First-principles data

[r2SCAN+rVV10] C15H17BrN2O4 (P21): E_f = -0.28 eV per atom
[r²SCAN] Cs₂SrAs₂O₆ (#166): electron effective mass = 0.79 m0
[r²SCAN] LaIr4Ga6 (P-6m2): ratio of absorption cross-section to particle volume for a small sphere suspended in water at wavelengths of 400 to 700 nm = 17 μm²/μm³, ratio of absorption cross-section to particle volume for a small sphere suspended in water at wavelengths of 700 to 1350 nm = 4.6 μm²/μm³
[r²SCAN] Sr2Pd3CuSi4 (P-4m2): electric field gradient Vzz at Sr = 2.01 ×10²¹ V/m², strontium electric field gradient (EFG) asymmetry parameter = 0.24, size of the Sr NMR quadrupolar coupling CQ = 14.9 MHz, Sr NQR frequency ν_NQR (highest line) = 2.46 MHz, electric field gradient Vzz at Cu = 0.82 ×10²¹ V/m², copper electric field gradient (EFG) asymmetry parameter = 0.00
[r²SCAN] Pd₂ZrSn (#194): resistivity × MFP, worst axis = 21.5 ×10⁻¹⁶ Ω m²
[r²SCAN] La₄AuAl₁₂ (#229): Fermi-level density of states = 0.39 per eV per atom
[r²SCAN] Y2Pd4InGa3 (P-4m2): spectral width of the hyperbolic regime = 0.00 eV, mean imaginary part of the interband dielectric function from 800 to 2500 nm = 38
[r²SCAN] MgBeO₂ (#33): electric field gradient Vzz at Mg = 0.95 ×10²¹ V/m², magnesium electric field gradient (EFG) asymmetry parameter = 0.31, size of the Mg NMR quadrupolar coupling CQ = 4.59 MHz, Mg NQR frequency ν_NQR (highest line) = 1.35 MHz, electric field gradient Vzz at Be = -0.092 ×10²¹ V/m², beryllium electric field gradient (EFG) asymmetry parameter = 0.53
[r2SCAN+rVV10] Pd₃VSe₄ (#215): unscreened Drude ħω_p = 2.41 eV, lowest plasmon energy ħω_pl = 15.08 eV, solar absorptance αs (opaque) = 60 %, VLT (10 nm film) = 55 %, mean imaginary part of the interband dielectric function from 800 to 2500 nm = 13
[r²SCAN] RhCu₂Zn₄ (#65): atomic volume = 14.0 Å³/atom
[r²SCAN] Sc₆NbO₁₂ (#148): average Bader volume per Sc atom = 8.4 Å^3, average Bader volume per Nb atom = 8.8 Å^3, average Bader volume per O atom = 13.1 Å^3
[r²SCAN] Ti3ZnCN (P-3m1): ε″ (interband, 0.5 eV) = 65, ε″ (interband, 0.75 eV) = 46, ε″ (interband, 1 eV) = 37, ε″ (interband, 1.25 eV) = 31, ε″ (interband, 1.5 eV) = 23, ε″ (interband, 2 eV) = 18
[r²SCAN] Ba₂MgSeO₆ (#225): K/μ = 1.63, compressional wave velocity = 6.18 km/s, shear sound velocity = 3.59 km/s, mean sound velocity vm = 3.99 km/s, θD = 509 K, minimum lattice thermal conductivity = 1.4 W m-1 K-1
[r²SCAN] PdCu2Au2 (Cmc21): average Bader volume per Pd atom = 15.7 Å^3, average Bader volume per Cu atom = 11.3 Å^3, average Bader volume per Au atom = 18.0 Å^3
[r2SCAN+rVV10] Tl₅AtCl₄ (#12): E_above_hull = 38 meV per atom, crystal density = 6.80 g cm⁻³, SOC-corrected formation energy = -0.952 eV per atom
[r2SCAN+rVV10] SrCa₃Se₄ (#123): first-order pressure coefficient of the electronic gap = -45.6 meV/GPa, theoretical dE_g/d ln V = 2.36 eV, theoretical change in the smallest direct energy gap per unit volumetric strain = 2.36 eV, bulk modulus of elasticity = 51.7 GPa